formula, symmetry, functional, remark, energy measured from that of the C2 ordering with an unlike-pair fraction of 50% [meV/atom]
ordered CuBS1.5Se0.5, P1, PBEsol+D3(BJ), doubtful: it includes the strain energy of another functional's geometry, 3.130
ordered HgGeP0.5As1.5, Pc, DFT-r2SCAN, -, 1.317